Task: estimate the transition-state theory on optB88-vdW//r2SCAN+rVV10 result for the reaction OMe* + aniline → NHPh* + MeOH on (101) face of α-cristobalite (SiO2) bearing 4.9 OCH3 groups per square nanometer (1.63 nm² cell, gas at 10 Pa) (remark: not checked against measurements).
Answer: log10 of the first-order rate constant for desorption of the gaseous product in s⁻¹ at 250 °C 12.9